Computed values

compound & space group & case & measured & method & remark & result \\
\hline
Ca$_2$Cu$_2$PAs & P$\bar{6}$m2 & under uniaxial strain of +1.6% in the [1$\bar{1}$00] direction & - & HSE06 hybrid DFT & - & calculated band gap E$_g$ 0.61 eV \\
SrMgAg$_2$In$_2$ & P$\bar{3}$m1 & sheared by +1.5% between the [1$\bar{1}$00] and [0001] axes & - & r2SCAN+SOC & - & density of states within about 0.2 eV of the Fermi energy 0.394 states/eV per atom; energy difference ΔE with respect to the unstrained lattice 0.289 meV/atom; σ$_{shear}$ 0.254 GPa \\
InSnSb & P6$_3$mc & under uniaxial strain of -1.2% in the [0001] direction & - & DFT-LDA & doubtful & density of states within about 0.2 eV of the Fermi energy 0.403 states/eV per atom \\
PbTiTeO$_6$ & P312 & - & - & DFT (PBEsol) & - & hole effective mass m$_h$* harmonically averaged over directions 0.638 mₑ; Hill shear modulus 43.01 GPa; polycrystalline Young's modulus (Hill) 113.0 GPa; C11 218.2 GPa; C12 114.1 GPa \\
RbKAlF$_5$ & Pmmm & - & - & DFT (PBEsol) & - & m$_e$* 0.59 mₑ \\
CdZn$_2$SeTe$_2$ & P2 & under uniaxial strain of +1.2% in the [010] direction & - & Stillinger-Weber (force field) & doubtful: it relaxed to a cell whose proportions differ from the given one's by over 8% & atomic volume 26.5 Å^3/atom \\
Pt$_7$Ag & Fm$\bar{3}$m & - & - & BLYP & - & density of states within about 0.2 eV of the Fermi energy 1.317 states/eV per atom \\
Ca4P2IBr & P2/m & - & - & LC-ωPBE & - & atomic volume 28.4 Å^3/atom \\
TiBiSe2 & P-6m2 & - & - & HSE06 hybrid DFT & - & magnetic moment per atom 0.23 μ_B/atom \\
Mo$_3$Ni & Pm$\bar{3}$n & - & - & SOGGA & - & formation enthalpy 0.03 eV atom⁻¹ \\
Cd$_2$Zn$_4$S$_3$Se$_3$ & P3m1 & (10$\bar{1}$0) biaxial strain, ε = +0.5% & - & PET-OMAD-S (machine-learned potential) & without LO-TO splitting & ω$_{max}$(Γ) 318 cm⁻¹ \\
La2AuZnSi2 & P-6m2 & - & - & vdW-DF-C09 & without LO-TO splitting & ω$_{max}$(Γ) 309 cm⁻¹ \\
Be$_5$Co & F$\bar{4}$3m & - & - & r2SCAN meta-GGA & - & formation enthalpy -0.15 eV atom⁻¹ \\
In2B5P3As4 & R3m & - & - & vdW-DF3-opt2 & doubtful: it includes the strain energy of another functional's geometry & formation enthalpy 0.10 eV atom⁻¹ \\
Mg3Y2La & P4/mmm & on the lattice of Mg3Y2Sc & - & DFT (PBEsol) & - & density of states within about 0.2 eV of the Fermi energy 1.020 states/eV per atom \\
anatase-type SnO$_2$ & - & - & SnO2 (tetragonal, P42/mnm): band gap = 3.6 eV & r2SCAN0 & - & calculated band gap E$_g$ 4.51 eV \\
LuRuSn & P4/nmm & - & - & DFT (PBEsol) & - & intrinsic resistivity at 300 K 31.6 μΩ·cm \\
GaSeS & Pmna & - & - & DFT-LDA & doubtful: it includes the strain energy of another functional's geometry & formation enthalpy -0.48 eV atom⁻¹ \\
Ni$_5$SiAs & P4/mmm & - & - & PET-OMat-S (machine-learned potential) & - & C44 103.4 GPa; Poisson's ratio (Hill) 0.321; longitudinal sound velocity v$_l$ (polycrystalline) 5.949 km s⁻¹; transverse acoustic velocity v$_T$ in polycrystalline form 3.054 km s⁻¹; Debye temperature from elastic constants 446.5 K \\
CuAgSe4O10 & P-1 & - & - & HSE06+D3(BJ) & - & formation enthalpy -0.62 eV atom⁻¹ \\
Hf$_2$InC & R3m & - & - & r2SCAN+rVV10 & - & density of states within about 0.2 eV of the Fermi energy 0.227 states/eV per atom; average electron speed at the Fermi level 6.657 10⁵ m/s \\
MgZnHg$_4$Se$_4$Te$_2$ & Cm & - & - & HISS & - & calculated E$_g$^dir 1.044 eV \\
Ta$_3$WMo$_2$ & P4/mmm & - & - & HSE12s & - & atomic volume 16.6 Å^3/atom \\
BaAu2P4 & Fddd & +1% biaxial strain in the (010) plane & - & evGW0@r2SCAN & doubtful: the k-points may have missed a band edge, or a crossing of bands & calculated band gap E$_g$ 0.83 eV \\